Q: What does RPA@r²SCAN give for InSnBi (space group F-43m)?
A: The ΔE_f is 0.16 eV atom⁻¹.

Q: What does DFT-r2SCAN give for NaCl-type yttrium phosphide?
A: The bulk elastic modulus is 90 GPa.

Q: What does SCAN give for KIBr₂ (space group P6₃/mmc)?
A: The ΔE_f is -1.19 eV atom⁻¹.

Task: estimate the DFT-PBEsol result for Ti₈CN (space group Fm3̄m).
Answer: ΔE_f -0.57 eV atom⁻¹

Task: estimate the DFT-PBEsol result for gallium antimonide.
Answer: highest Γ-point phonon frequency of the simulation cell 218.1 cm^-1

Q: What does DFT-PBEsol give for La₃Tl₃Se₂STe₃ (space group Cm)?
A: The lattice constant a is 7.701 angstrom, the b is 13.34 angstrom, the lattice parameter c is 8.111 angstrom, the density ρ is 6.735 g/cm³, the average nearest-neighbor distance ⟨d_NN⟩ is 3.073 angstrom and the β (conventional cell) is 108.5 deg.

Q: What does EV93 give for Na₂LiTaS₄ (space group P4̄2m) (+1% [100] uniaxial strain)?
A: The theoretical bandgap energy is 3.35 eV.

Q: What does HSE06+D3 give for GaCl₂Br (space group C2/m) (under 4.5 GPa pressure) (remark: without LO-TO splitting)?
A: The top zone-centre optical mode is 452 cm^-1.

Task: estimate the r²SCAN+rVV10+SOC result for Hg₃PbSe₄ (space group P4̄3m).
Answer: hole effective mass (harmonic mean over directions) 1.195 m0 and formation energy referenced to the F4̄3m phases of HgSe and PbSe 32.47 meV per atom

Task: estimate the DFT-r2SCAN result for MgAu₄Sn (space group F4̄3m) (remark: without LO-TO splitting).
Answer: top zone-centre optical mode 217 cm^-1

Task: estimate the DFT-HSE06 result for ruthenium tetraphosphide (space group C222₁).
Answer: theoretical bandgap energy 1.53 eV
Experiment gives RuP4 (r, CdP4 type, P21/c) a band gap of 0.38 eV (powder, 300 to 500 K, thermal gap, twice the resistivity activation energy, resistivity vs temperature).

Task: estimate the DFT-PBEsol result for LiAl₂S₃I (space group Cm).
Answer: bulk elastic modulus 31 GPa

Q: What does DFT-PBEsol give for CsKRb₂Li₄Te₄ (space group I4mm)?
A: The static ε_r is 8.8.

Q: What does DFT-HSE06 give for KRb₃In₄Pb₂Sn₂ (space group I4mm)?
A: The ΔE_f is -0.23 eV atom⁻¹.

Task: estimate the optB88-vdW result for PbZnTe₂ (space group Cm).
Answer: volume per atom 34.6 Å³/atom

Task: estimate the DFT-r2SCAN result for Cd₂PbO₄ (space group C2/m).
Answer: electron band mass 0.31 m0
In experiments on Cd2PbO4 (amorphous), the electron mass is 0.3 m_e.